DFT results

At the r2SCAN level, wolframite indium tantalate shows a D_calc of 8.23 g cm⁻³, a formation energy with respect to competing phases of -58 meV atom⁻¹ and a cohesive energy Ec of 6.25 eV atom⁻¹. According to r2SCAN, InTi8Sn7F48 in Cmmm has a D_calc of 3.09 g cm⁻³, a formation energy with respect to competing phases of 46 meV atom⁻¹ and a cohesive energy Ec of 4.80 eV atom⁻¹. According to r2SCAN, AcPtPb in P6̄2m, No. 189 has a D_calc of 12.98 g cm⁻³, a formation energy with respect to competing phases of -42 meV atom⁻¹, a cohesive energy Ec of 4.97 eV atom⁻¹ and a density of states at the Fermi level of 0.37 per eV per atom. At the PBEsol level, Bi₄Ge₅BO₁₇F in P1, No. 1 shows a D_calc of 6.23 g cm⁻³ and a formation energy with respect to competing phases of 52 meV atom⁻¹.